First-principles data

Compound	Symmetry	Case	Theory	Remark	Result
PtNO₂F₆	Cmmm	at p = 3 GPa	HSE06+D3(BJ)	-	atomic volume 12.0 Å³/atom
SnRuZr	P6̄2m	-	HSE12	doubtful	calculated minimum direct band gap 0.608 eV
GaCuLaCa	F4̄3m	-	mBEEF	-	atomic volume 24.8 Å³/atom
AgPd₂Sr₂	Immm	-	r2SCAN	-	formation energy -0.56 eV per atom
AgYAs	P6̄m2	-	LDA	-	atomic volume 20.2 Å³/atom
V₂CoS₆	C2/m	-	LDA	-	mean density of states in a window of roughly ±0.2 eV centred on E_F 0.594 states/eV per atom; spin polarisation near the Fermi level 21.82 %; maximum spin magnetic moment on a single atom 0.240 μ_B
Ga₃Ta₃B	Imm2	-	PBEsol	-	mean density of states in a window of roughly ±0.4 eV centred on E_F 0.358 states/eV per atom; maximum zone-centre vibrational frequency of the computational cell 639.3 cm⁻¹
AlW	Pm3̄m	-	MS1	-	formation energy 0.34 eV per atom
HgCd₂ZnS₃Se	Pm	-	r2SCAN+SOC	-	reciprocal of the direction-averaged inverse hole effective mass 0.260 m_0; Cd₃HgS₃Se–Zn₃HgS₃Se mixing energy (Amm2 endmembers as reference) 16.40 meV per atom
GaAlNAs	P3m1	at 3 GPa	r2SCAN	-	phonon-limited basal-plane resistivity at 300 K 42.01 uOhm cm; c-axis ρ_e-ph at 300 K 56.19 uOhm cm; λ 0.263; conduction-electron mean free path at 300 K 17.03 nm
GaIn₂Sc₃N₆	P3m1	+1.12% [11̄00]/[0001] shear strain	evGW@r2SCAN	-	calculated bandgap energy 2.34 eV
PdV	P4/mmm	-	r2SCAN+SOC	-	mean density of states in a window of roughly ±0.2 eV centred on E_F 0.887 states/eV per atom; average Fermi velocity 4.046 10⁵ m/s; orientationally averaged unscreened plasma frequency 5.627 eV; unscreened plasma energy in the basal plane 5.641 eV; Drude plasma frequency for light polarized along c 5.599 eV; direction-averaged ρλ 7.211 10⁻¹⁶ Ω m²
RuNiLaSi₂	I4̄m2	-	HSE06	-	mean density of states in a window of roughly ±0.2 eV centred on E_F 0.292 states/eV per atom; shear modulus (VRH average) 90.78 GPa; polycrystalline Young's modulus (Hill) 221.2 GPa; elastic constant C11 266.3 GPa; elastic constant C12 98.85 GPa; elastic constant C13 86.35 GPa
Pt₃Ir₆ZrHf₂	C2/m	(001) in-plane biaxial strain of +0.75%	PET-OMat-S (machine-learned potential)	without LO-TO splitting	ω_max(Γ) 205 cm⁻¹
RuFrF₆	R3̄	-	r2SCAN+rVV10	doubtful	average electron effective mass 5.28 m_0
CdZn₃Sb₄P₄	P1	-	MACE-MPA-0 (machine-learned potential)	-	atomic volume 24.8 Å³/atom
AlGaSrS₄	P4/nbm	-	PBEsol	-	bulk modulus 39 GPa
SnNi₄Gd	Cmmm	-	r2SCAN	-	formation energy -0.34 eV per atom
Li₃NaTe₂	P4̄m2	-	WC	-	average electron effective mass 0.28 m_0
HgCaI₂	R3̄m	-	RPA@r2SCAN	-	formation energy -1.47 eV per atom
Cd5S3Te2	I-4m2	-	optB88-vdW	-	atomic volume 29.6 Å³/atom
Zr₆CSb	R3̄	-	HISS+SOC	-	mean density of states in a window of roughly ±0.2 eV centred on E_F 0.297 states/eV per atom
PbHf₂C	P6₃/mmc	(0001) in-plane biaxial strain of -0.75%	PET-MAD-S 1.6 (machine-learned potential)	without LO-TO splitting	ω_max(Γ) 581 cm⁻¹
Hf2SiGeO8	C222	-	r2SCAN	without LO-TO splitting	ω_max(Γ) 888 cm⁻¹